Computed values

hybrid DFT (HSE06) run on N_O defect in amorphous In2O3, mean over 9 sites with 4 In around the replaced O (remark: a learned potential made the glass; not checked against measurements, and a related check on crystals missed) finished: (+/-) thermodynamic transition level above the valence band edge = 1.66 eV
G₀W₀@r²SCAN + r²SCAN relaxation energies run on α-aluminium trifluoride, Ti at an interstitial site (remark: a lower state may be missing; the guest may have taken a host atom's site; less sure for a partly filled d or f shell; an unsure finite-size correction; the carriers may be the host's own; a charge may not be stable; the host's gap may be too narrow; not converged with the cell's size; not checked against measurements) finished: (4+/3+) thermodynamic transition level above the valence band edge = 2.78 eV
hybrid DFT (HSE06) run on indium gallium zinc oxide [P2/m, No. 10], N atom occupying an O lattice site neighboring a N atom occupying an O lattice site, no cation disorder, lowest-energy defect geometry at each charge (remark: the pair may not be bound; not checked against measurements) finished: (-/2-) thermodynamic transition level above the valence band edge = 2.35 eV, pressure dependence of the (-1/-2) level above E_V, d(E_T − E_V)/dP = -8 meV/GPa, d(E_C − E_T)/dp, -1/-2 level = 31 meV/GPa
r²SCAN with HSE06 band edges run on β-Ga2O3 [C2/m], interstitial Cr (remark: a lower state may be missing; less sure for a partly filled d or f shell; an unsure finite-size correction; the host's gap may be too narrow) finished: (4+/3+) thermodynamic transition level above the valence band edge = 1.22 eV, (4+/3+) thermodynamic transition level below the conduction band edge = 2.98 eV, (3+/+) thermodynamic transition level above the valence band edge = 3.73 eV, (3+/+) thermodynamic transition level below the conduction band edge = 0.46 eV
hybrid DFT (HSE06) run on O interstitial in an amorphous In-Ga mixed oxide (In:Ga = 1:2 by moles of metal), site with a peroxide configuration at q = 0, O–Ga = 1.93 Å and O–In = 2.58 Å on one O, O–In = 2.09 and 2.22 Å on the other (remark: a learned potential made the glass; not checked against measurements, and a related check on crystals missed; one site in one model) finished: (0/2-) thermodynamic transition level above the valence band edge = 1.74 eV
hybrid DFT (HSE06) run on oxygen interstitial (O_i) in a-In-Ga-Zn-O with In:Ga:Zn = 1:3:2, settles as a peroxide anion when the defect charge is 0, O coordination 1.87 Å (Ga) and 2.07 Å (Zn), partner O coordination 2.19 and 2.25 Å (both In) (remark: a learned potential made the glass; not checked against measurements, and a related check on crystals missed; one site in one model) finished: (0/2-) thermodynamic transition level above the valence band edge = 1.50 eV
DFT (r2SCAN) run on 4H-SiC [P63mc], vacancy of Si next to a vacancy of Si, on the hexagonal site of Si and the quasi-cubic site of Si, net spin 6 μB at charge -2 and 5 μB at charge -3, in a metastable form at charge -2 and -3 (remark: the same atoms are lower as another defect; the pair isn't bound at some charges; this method missed its lab check) finished: (2-/3-) thermodynamic transition level above the valence band edge = 2.29 eV, (2-/3-) thermodynamic transition level below the conduction band edge = 0.31 eV
DD-r²SCAN run on w-aluminium nitride, Hf atom occupying an Al lattice site, ground-state configuration in each charge state (remark: the spin is unsure; not checked against measurements) finished: (0/-) thermodynamic transition level above the valence band edge = 6.02 eV, pressure dependence of the (0/-1) level above E_V, d(E_T − E_V)/dP = 10 meV/GPa, d(E_C − E_T)/dp, 0/-1 level = 34 meV/GPa
DFT (r2SCAN) run on beta-Si3N4 [P63/m], Sb on Si's site, net spin 0 μB at charge -1 and 1 μB at charge -2 (remark: it has rearranged away from the named sites; this method missed its lab check) finished: (-/2-) thermodynamic transition level above the valence band edge = 4.35 eV, (-/2-) thermodynamic transition level below the conduction band edge = 0.64 eV
r²SCAN+rVV10 run on Si on Sn's site in free-standing monolayer 1T-SnSe2 (remark: such values missed their lab check) finished: (2+/0) thermodynamic transition level above the valence band edge = -0.20 eV, (2+/0) thermodynamic transition level below the conduction band edge = 1.31 eV, ε(+2/0) − E_vac = -6.54 eV
HSE06 on r²SCAN geometries run on excess In atom in non-crystalline Si2N2O, average of the lowest-energy sites of the cells (remark: not checked against measurements; a learned potential made the glass; charge or spin leaves the guest in some cells; the guest binds to a flaw of the glass in some cells) finished: (+/0) thermodynamic transition level above the valence band edge = 3.18 eV
G₀W₀@r²SCAN + r²SCAN relaxation energies run on rhombohedral YOF [R-3m], S on F's site (remark: the host's gap may be too narrow; not converged with the cell's size; not checked against measurements) finished: (+/-) thermodynamic transition level above the valence band edge = 2.80 eV
hybrid DFT (HSE06) run on double N substitution at adjacent upper and lower S sites of an isolated 2H-MoS2 monolayer (remark: a charge is only barely stable; such values missed their lab check) finished: (-/2-) thermodynamic transition level above the valence band edge = 2.20 eV, (-/2-) thermodynamic transition level below the conduction band edge = 0.03 eV, ε(-1/-2) − E_vac = -4.18 eV
r²SCAN+rVV10 with HSE06 band edges run on alpha-GeSe [Pnma], N on Se's site (remark: not converged with the cell's size; this method missed its lab check) finished: (0/-) thermodynamic transition level above the valence band edge = 0.19 eV, (0/-) thermodynamic transition level below the conduction band edge = 1.16 eV
hybrid DFT (HSE06) run on alpha-quartz silicon(IV) oxide [P3_221, No. 154], Be atom occupying a Si lattice site, ground-state configuration in each charge state (remark: not checked against measurements) finished: (-/2-) thermodynamic transition level above the valence band edge = 3.48 eV, pressure dependence of the (-1/-2) level above E_V, d(E_T − E_V)/dP = -44 meV/GPa, d(E_C − E_T)/dp, -1/-2 level = 149 meV/GPa
HSE06 + a hydrogenic model with r²SCAN's band mass run on cubic indium monophosphide [F-43m, No. 216], Ge atom occupying an In lattice site (remark: this method missed its lab check) finished: (+/0) thermodynamic transition level above the valence band edge = 1.42 eV, (+/0) thermodynamic transition level below the conduction band edge = 0.00 eV
HISS run on m-hafnium(IV) oxide, Co atom occupying a Hf lattice site, net magnetization 3 μB (q = +2), 2 μB (q = +1), metastable geometry for q = +1 (remark: the same atoms are lower as another defect; the spin is unsure; the host itself traps this carrier about as well; this method missed its lab check) finished: (2+/+) thermodynamic transition level above the valence band edge = 0.96 eV, (2+/+) thermodynamic transition level below the conduction band edge = 5.61 eV
DFT (r2SCAN) run on diamond cubic elemental silicon [Fd-3m, No. 227], Cd at an interstitial site, net magnetization 0 μB (q = +2), 1 μB (q = +1) (remark: one charge is never the lowest (negative U); this method missed its lab check) finished: (2+/+) thermodynamic transition level above the valence band edge = 0.28 eV, (2+/+) thermodynamic transition level below the conduction band edge = 0.49 eV
dielectric-dependent range-separated hybrid r²SCAN run on an adatom of Cl on free-standing monolayer h-BN (remark: such values missed their lab check) finished: (+/0) thermodynamic transition level above the valence band edge = 0.85 eV, ε(+1/0) − E_vac = -6.99 eV, (0/-) thermodynamic transition level above the valence band edge = 3.43 eV, ε(0/-1) − E_vac = -4.41 eV
DFT (r2SCAN) run on oxygen interstitial (O_i) in a-In-Ga-Zn-O with In:Ga:Zn = 10:1:1, average over sites (remark: a learned potential made the glass; not checked against measurements, and a related check on crystals missed) finished: (0/2-) thermodynamic transition level above the valence band edge = 0.56 eV
DD-r²SCAN run on alpha-aluminum(III) oxide, Ir at an interstitial site, net magnetization 1 μB (q = 0), 0 μB (q = -1), metastable geometry for q = 0 (remark: one charge is never the lowest (negative U)) finished: (0/-) thermodynamic transition level above the valence band edge = 6.35 eV, (0/-) thermodynamic transition level below the conduction band edge = 3.80 eV
r²SCAN+rVV10 run on substitutional Sn on the Mo site in freestanding 2H-MoTe2 monolayer (remark: such values missed their lab check) finished: (+/0) thermodynamic transition level above the valence band edge = 0.11 eV, (+/0) thermodynamic transition level below the conduction band edge = 1.06 eV, ε(+1/0) − E_vac = -4.96 eV, (0/-) thermodynamic transition level above the valence band edge = 0.64 eV, (0/-) thermodynamic transition level below the conduction band edge = 0.54 eV, ε(0/-1) − E_vac = -4.44 eV
r²SCAN with HSE06 band edges run on carbon [Fd-3m, No. 227], substitutional F impurity (remark: a lower state may be missing; the host's gap may be too narrow) finished: (+/0) thermodynamic transition level above the valence band edge = 1.19 eV, (+/0) thermodynamic transition level below the conduction band edge = 4.11 eV
hybrid DFT (HSE06) run on zinc-blende CdS [F-43m], interstitial B (remark: a lower state may be missing; this method missed its lab check) finished: (3+/+) thermodynamic transition level above the valence band edge = 1.58 eV, (3+/+) thermodynamic transition level below the conduction band edge = 0.52 eV